the gas-phase reaction SiCl3(CH2CH2CH3) + Si(O)(OSiH3)3 → SiCl3(CH2CHCH3) + Si(OH)(OSiH3)3, second reactant: a molecular model of a non-bridging oxygen, which is an Si-O radical; surface modeled: silica by ωB97X-D3(BJ) → newly formed O–H bond distance in product 2 0.96 Å, second-product Mayer bond order for the newly created O–H bond 0.93, Hirshfeld charge of the reaction-site O atom in the second product -0.31 e
activated complex through which CH3OH oxidatively adds to RhCl(CO) in the gas phase to yield RhH(CH3O)Cl(CO), on the singlet potential energy surface by ωB97X-D3(BJ) → r_O–H (breaking bond) 1.47 Å, Mayer bond index of the breaking O···H bond 0.28, length of the forming Rh–O bond 2.02 Å, Mayer bond order (MBO) of the Rh–O bond being formed 0.55, length of the forming Rh–H bond 1.55 Å, Mayer bond order (MBO) of the Rh–H bond being formed 0.67
reactant complex (RC) of the oxidative addition Ni(PF3)3(g) + H2O(g) → NiH(OH)(PF3)3(g), in the singlet electronic state by ωB97X-D3(BJ) → length of the O–H bond that is cleaved in the reaction 0.97 Å, MBO(O–H) for the bond broken during the reaction 0.97, distance between the Ni and O atoms that become bonded in the reaction 2.16 Å, Mayer bond order of the Ni–O bond formed in the reaction 0.25, distance between the Ni and H atoms that become bonded in the reaction 2.66 Å, Mayer bond order of the Ni–H bond formed in the reaction 0.00
activated complex through which CH3OH oxidatively adds to W(CO)5 in the gas phase to yield WH(CH3O)(CO)5, on the singlet potential energy surface by ωB97X-D3(BJ) → r_O–H (breaking bond) 1.56 Å, Mayer bond index of the breaking O···H bond 0.20, length of the forming W–O bond 2.18 Å, Mayer bond order (MBO) of the W–O bond being formed 0.54, length of the forming W–H bond 1.74 Å, Mayer bond order (MBO) of the W–H bond being formed 0.53
gaseous HOBr⁺, doublet, cation of: hypobromous acid by ωB97X-D3(BJ) → r(O-H) 0.985 Å, r(O-Br) 1.709 Å, Br-O-H bond angle 110 degrees
reactant complex (RC) of the oxidative addition Co(CO)3(g) + H2O(g) → CoH(OH)(CO)3(g), spin-1/2 state by ωB97X-D3(BJ) → length of the O–H bond that is cleaved in the reaction 0.96 Å, MBO(O–H) for the bond broken during the reaction 0.97, distance between the Co and O atoms that become bonded in the reaction 2.13 Å, Mayer bond order of the Co–O bond formed in the reaction 0.24, distance between the Co and H atoms that become bonded in the reaction 2.66 Å, Mayer bond order of the Co–H bond formed in the reaction 0.00
reactant complex of the gas-phase oxidative addition Ru(PhEt) + CH3OH → RuH(CH3O)(PhEt), triplet; PhEt: ethylbenzene by ωB97X-D3(BJ) → length of the O–H bond that is cleaved in the reaction 0.96 Å, MBO(O–H) for the bond broken during the reaction 0.96, distance between the Ru and O atoms that become bonded in the reaction 2.27 Å, Mayer bond order of the Ru–O bond formed in the reaction 0.19, distance between the Ru and H atoms that become bonded in the reaction 2.76 Å, Mayer bond order of the Ru–H bond formed in the reaction 0.00
SiH2(CH3)2 + OH → SiH(CH3)2 + H2O (abstraction, gas phase) by ωB97X-D3(BJ) → newly formed O–H bond distance in product 2 0.96 Å, second-product Mayer bond order for the newly created O–H bond 1.00, Hirshfeld charge at the O center of the second product -0.33 e